Computed values

Y12Ga7Si [I4/mcm] by r²SCAN -> nearest-neighbour Ga–Ga distance 2.78 angstrom, minimum yttrium–gallium bond distance d_min 2.92 angstrom, minimum yttrium–silicon bond distance d_min 2.99 angstrom
Gd7LuO12 [I212121] by r²SCAN -> n-type DOS effective mass 0.38 m0, effective DOS Nc (T = 300 K) 6e+18 cm^-3, energy difference from the first conduction band to the next with the same spin 0.45 eV, energy separation to the opposite-spin conduction band minimum 0.20 eV, hole effective mass mp* 9.0 m0, valence band DOS mass 7.0 m0